First-principles data

- CuCrTe2 [R3m, No. 160]: r2SCAN (remark: the magnetic order is undecided) largest atomic moment 3.27 μB, magnetisation 0.37 T, size of the spin polarisation at Fermi level 68 %, lead of parallel spins over the best other order 4 meV per magnetic atom
- YCr2SbO8 [P2_1, No. 4]: r2SCAN+U largest atomic moment 0.79 μB, magnetisation 0.14 T, lead of parallel spins over the best other order 3 meV per magnetic atom